Gd2Mo4O15 (P21/c), gap: own, wavelength: 589, thickness: 30
functional: r²SCAN+U with independent particles and r²SCAN+U's gap, at 589 nm
refractive index at 589 nm (for photon energies below the direct gap): 2.17
Δn at 589 nm (for hν < direct Eg): 0.075

cation-ordered wurtzite Zn3WN4
functional: a fit to the RPA's screening (on r²SCAN's bands)
inverse screening length μ: 1.40 Å⁻¹

Sr2OsH6 (Fm-3m, cubic)
functional: Boltzmann equation in r²SCAN
r2SCAN BTE coherent share of κ_lat at 300 K: 1.12 %
ratio of maximum to minimum directional lattice thermal conductivity at 300 K from the Boltzmann transport equation with the r2SCAN functional: 1.00
worst-direction phonon thermal conductivity kph at 300 K (Boltzmann transport, r2SCAN): 13.80 W/m-K
mean relative phonon linewidth at 300 K (r2SCAN): 2.3 %
average lattice thermal conductivity at 300 K (r2SCAN): 13.8 W/m-K

NdSb3Te6 (P21/m, monoclinic)
functional: r²SCAN with independent particles and HSE06's gap
spread of the absorption onset energy E_onset between polarisations: 0.07 eV
high-frequency dielectric constant ε∞ in the independent-particle approximation: 21.22
photovoltaic efficiency limit for an absorber thickness of 500 nm: 17.7 %
linear absorption coefficient at a wavelength of 589 nm: 47.98 per μm

Pr4SiTe3 (I4/mmm)
functional: r²SCAN+rVV10
theoretical density: 6.36 g/cm³
ΔE vs. competing phases: 31 meV per atom
D(EF): 0.38 per eV per atom

Ti3Tc (Immm, orthorhombic)
functional: r²SCAN, for the best-conducting or the mean polarisation
remark: above a zero of ε1 at 1.29 eV that is too damped to count
lowest plasmon energy for the most conductive or the average polarisation: 10.04 eV

ScZr3 (Pm-3m)
functional: r²SCAN+rVV10
heat of formation: 0.06 eV/atom

Zr4CoGa3 (Pmm2, orthorhombic)
functional: r²SCAN
theoretical density: 7.04 g/cm³
ΔE vs. competing phases: 70 meV per atom
atomisation energy per atom: 5.05 eV/atom
D(EF): 0.65 per eV per atom

Zr3NbCo8 (R3m), (11-23) surface
functional: r²SCAN
E_surf: 2.46 J/m2

PbGe2I6 (P-31m, trigonal), carriers: holes
functional: HSE06 with spin-orbit coupling where it matters, averaged at 300 K
direction-averaged hole mass from HSE06: 0.93 m_e

YCoBC (P4/nmm, tetragonal)
functional: r²SCAN
net spin moment: 0.00 μB/atom

KIrS2 (R-3m, rhombohedral), wavelength: 850, thickness: 1000, diameter: 20, bias: 1, gap: G0W0, bands: hse06
functional: G₀W₀@r²SCAN, with r²SCAN's spin-orbit correction
calculated energy gap of the photodiode's absorbing layer: 2.24 eV